First-principles data

HSE06 hybrid DFT run on orthorhombic ordered In0.25Ga0.75N (Pmn2_1, #31) finished: formation energy per atom = -0.38 eV/atom
r2SCAN+rVV10 run on orthorhombic Y5Ge2Bi2 (Cmce, #64) finished: a-axis plasma frequency = 1.27 eV, intraband plasma frequency for b-axis polarisation = 1.93 eV, plasma frequency ω_p along c = 1.98 eV, ħω_p (largest principal component) = 1.98 eV
r2SCAN meta-GGA run on orthorhombic RbSr2BiO5 (rubidium strontium bismuth oxide) (Immm, #71), (100)-oriented surface finished: surface energy σ = 0.74 J m-2
r2SCAN meta-GGA run on rhombohedral Sr6YSc(BO3)6 (R-3, #148) finished: density = 4.19 g/cm3, energy relative to competing phases = -9 meV per atom, cohesion energy = 6.54 eV/atom
r2SCAN meta-GGA run on Y2Ir3Si (R-3m) finished: formation energy per atom = -1.01 eV/atom
r2SCAN+rVV10 run on monoclinic TlIn5Se7 (thallium indium selenide) (P2_1/m, #11) finished: formation energy per atom = -0.67 eV/atom
HSE06 hybrid DFT run on BaCaTi2O6 (Amm2) finished: volume per atom = 12.8 Å³ per atom
PBE0 run on orthorhombic Bi2TiO5 (bismuth titanium oxide) (Cmc2_1, #36) finished: computed smallest valence-to-conduction band separation at the same k-point = 4.61 eV, density = 7.10 g/cm3, energy relative to competing phases = -5 meV per atom
G0W0 from r2SCAN, with the vacuum from r2SCAN run on tetragonal strontium tungsten oxide(001) slab finished: ionization energy (G0W0) = 8.87 eV, G0W0 electron affinity = 1.81 eV
r2SCANh run on orthorhombic HfV2O6 (hafnium vanadium oxide) (Pbcn, #60) finished: volume per atom = 10.1 Å³ per atom
r2SCAN meta-GGA run on rhombohedral Sc3Ti5N8 (scandium titanium nitride) (R-3m, #166) finished: ρλ product = 10.5 10⁻¹⁶ Ω m², (ρλ)_min (best transport axis) = 10.4 10⁻¹⁶ Ω m², ρλ along the worst axis = 10.8 10⁻¹⁶ Ω m², spin polarization of the current (negative for minority spin) = 0.00 %
HSE06 hybrid DFT run on CuAl3As2Se2 (P-4m2) finished: volume per atom = 22.4 Å³ per atom
r2SCAN meta-GGA run on hexagonal Th-Ru-Al compound Th3Ru2Al4 (P-62m, #189) finished: net spin moment = 0.00 μB/atom
r2SCAN meta-GGA run on ScSnO2 (R-3m) finished: formation energy per atom = -2.64 eV/atom
r2SCAN meta-GGA run on tetragonal Tl2MnSnTe4 (thallium manganese tin telluride) (I-42m, #121), (321)-oriented surface (remark: may be polar) finished: surface energy σ = 0.27 J m-2
r2SCAN meta-GGA run on stannite Cu2CdSiTe4 (I-42m, #121), temperature: 300, grain: 50 finished: r2SCAN-BTE phonon thermal conductivity at 300 K, maximised over all directions = 5.25 W/(m K), κ_L (avg., isotopically pure, 300 K, r2SCAN-BTE) = 4.95 W/(m K), r2SCAN BTE 4ph share of heat-carrying phonon scattering at T = 300 K = 17.3 %, r2SCAN BTE mean free path Λ_50 at 50% thermal conductivity accumulation at 300 K = 104.8 nm, lattice thermal conductivity along the a axis at 300 K from the Boltzmann transport equation with r2SCAN = 5.25 W/(m K), phonon thermal conductivity along b at 300 K from r²SCAN Boltzmann transport calculations = 5.25 W/(m K)